{"compound": "tetragonal K3InBr4", "space_group": "I4/mmm", "method": "GW (G0W0@PBEsol)", "theoretical E_gap [eV]": 3.80}
{"compound": "rhombohedral CsRb2AsF6", "space_group": "R3", "system": "on the lattice of CsRb2SbF6", "method": "HSE06", "average nearest-neighbor distance [Å]": 2.286, "⟨d⟩ from the As site to its 6 NNs [Å]": 2.091}
{"compound": "cubic La4As", "space_group": "Pm-3m", "method": "SevenNet-0 (machine-learned potential)", "remark": "without LO-TO splitting", "highest Γ-point phonon frequency [cm-1]": 163}
{"compound": "triclinic As2SnSe5", "space_group": "P1", "method": "optB88-vdW", "hole effective mass (harmonic mean over directions) [m_e]": 0.984}
{"compound": "monoclinic Ba2SrCdS4", "space_group": "P2/m", "method": "r²SCAN+SOC", "mean atomic volume [Å3/atom]": 28.2}
{"compound": "rhombohedral Zr2V3Ir", "space_group": "R-3m", "method": "optB88-vdW", "mean atomic volume [Å3/atom]": 16.5}
{"compound": "tetragonal Ta4Rh", "space_group": "I4/m", "method": "HSE06", "mean density of states in a window of roughly ±0.2 eV centred on EF [states/eV per atom]": 0.523}
{"compound": "cubic SrPd4Ag", "space_group": "F-43m", "method": "r²SCAN", "unit-cell parameter a [Å]": 7.620, "crystallographic density Dx [g/cm³]": 9.327, "average nearest-neighbor distance [Å]": 2.842, "average distance between Pd and its 6 nearest neighbours [Å]": 2.694}